{"formula": "cubic barium scandium titanium oxide (Ba2ScTiO6)", "sg": "Fm-3m", "xc": "r2SCAN", "B_0 [GPa]": 151}
{"formula": "tetragonal Co-Ni-Cu-Al compound CoNiCuAl3", "sg": "P4mm", "xc": "PBEsol", "B_0 [GPa]": 163}
{"formula": "Cd2SnSiAs4", "sg": "I-4", "xc": "PET-OMat-S (machine-learned potential)", "B_0 [GPa]": 51}
{"formula": "monoclinic Pd-Ag-Ga compound Pd8AgGa2", "sg": "C2/m", "xc": "PET-OMAD-S (machine-learned potential)", "B_0 [GPa]": 166}
{"formula": "tetragonal Ba-Sr-Ca-Bi compound Ba4SrCa3Bi4", "sg": "I-42m", "xc": "PET-OMat-S (machine-learned potential)", "B_0 [GPa]": 22}
{"formula": "spinel CdIn2O4", "sg": "Fd-3m", "xc": "r2SCAN", "B_0 [GPa]": 148}
{"formula": "trigonal Sn2GeSe3", "sg": "P3m1", "xc": "PET-OMAD-S (machine-learned potential)", "B_0 [GPa]": 43}
{"formula": "monoclinic calcium hafnium tantalum nitride (Ca3Hf2TaN6)", "sg": "C2/m", "xc": "PBEsol", "B_0 [GPa]": 191}
{"formula": "rhombohedral Ni-Cu-Al compound Ni2CuAl", "sg": "R-3m", "xc": "MACE-MPA-0 (machine-learned potential)", "B_0 [GPa]": 157}
{"formula": "Sr2CaAu2", "sg": "P4/mbm", "xc": "PBEsol", "B_0 [GPa]": 40}
{"formula": "rhombohedral hafnium zirconium vanadium nitride (Hf2ZrVN4)", "sg": "R3m", "xc": "PET-MAD-S 1.6 (machine-learned potential)", "B_0 [GPa]": 233}
{"formula": "hexagonal yttrium manganese arsenide (Y6MnAs2)", "sg": "P-62m", "xc": "MACE-MPA-0 (machine-learned potential)", "B_0 [GPa]": 58}